First-principles data

## InGaZnO₄ (amorphous, bare surface), surface Ga atom (bonded to 3 O, and to N of the adsorbate; 1.9 Å below the adsorbate-free surface's top heavy atom) beside reacted Ti(NMe2)4 (split into C6H18N3Ti (on O and Zn) and C2H6N (on Ga)), at a coverage of 0.86/nm²
HSE06 ΔSCF on r2SCAN+rVV10 geometries results
remark: its lab check passed, but had no case like this; one small patch, and a learned potential made the glass; its calibration, in a metal, may not carry over; other products may be lower
Ga 2p3/2 XPS binding energy referred to the vacuum level of the surface before adsorption and calibrated to a single measured peak: 1122.87 eV

## clean (111) surface of iridium, Ga atom (in Cl2Ga; bonded to 2 Cl, and to 2 Ir of the surface) of reacted GaCl3 (split into Cl2Ga (on Ir) and Cl (on Ir)), at a coverage of 0.98/nm²
RPBE ΔSCF on r2SCAN+rVV10 geometries results
remark: its lab check passed, but had no case like this; its calibration, in a metal, may not carry over; other products may be lower
Ga 2p3/2 core-level binding energy relative to E_F (calibrated against one experimental peak): 1116.48 eV

## GaN(0001) with 3/4 ML of F (1 ML = one per top-layer Ga atom), surface Ga atom (bonded to F and 3 N; 1.7 Å below the surface's top heavy atom; one of 3 alike)
r2SCAN ΔSCF on r2SCAN+rVV10 geometries results
remark: its lab check passed, but had no case like this; the slab has an unscreened polarization field; its calibration, in a metal, may not carry over
Ga 2p3/2 photoelectron peak position on a vacuum-referenced binding-energy scale calibrated with one experimental line: 1124.04 eV

## clean (110) surface of GaAs, surface Ga atom (bonded to 3 As, and to O of the adsorbate; 0.5 Å below the adsorbate-free surface's top heavy atom) beside intact adsorbed EtOH, at a coverage of 0.74/nm²
HSE06 ΔSCF on r2SCAN+rVV10 geometries results
remark: its lab check passed, but had no case like this; its calibration, in a metal, may not carry over
Ga 2p3/2 XPS binding energy referred to the vacuum level of the surface before adsorption and calibrated to a single measured peak: 1122.02 eV

## bare β-Ga2O3(010), surface Ga atom (bonded to 3 O, and to C of the adsorbate; 0.1 Å below the adsorbate-free surface's top heavy atom) beside reacted hexafluoroacetylacetone (enol) (split into C5HF6O2 (on Ga and O) and H (on O)), coverage 0.73 per nm²
PBEsol ΔSCF on r2SCAN+rVV10 geometries results
remark: its lab check passed, but had no case like this; the surface is metastable, as it has a lower form; its calibration, in a metal, may not carry over; other products may be lower
Ga 2p3/2 XPS binding energy referred to the vacuum level of the surface before adsorption and calibrated to a single measured peak: 1123.23 eV